## GaN (10-10) bearing one F on every topmost Ga atom and one H on every topmost N atom, recoil ejection of GaF from the surface, surface-normal impulse toward the vacuum on all of GaF, linked to the slab by 3 Ga–N bonds, its Ga located 1.60 Å below the uppermost atom, 0.99 nm² cell at 0 K
DFT-r2SCAN results
mean gallium-nitrogen bond length to the surface before the kick: 1.94 angstrom
initial Ga-F bond length within the group: 1.78 angstrom
Q_Bader(group) before recoil: 1.00 e
q_Bader of the kicked Ga (before the kick): 1.74 e
average QTAIM charge of the N atoms directly bonded to it before the impulse: -1.58 e